{"formula": "Ac₃CoMn₂O₉", "sg": "#164", "xc": "DFT-HSE06", "calculated spin-resolved band gap (one channel) [eV]": 3.26}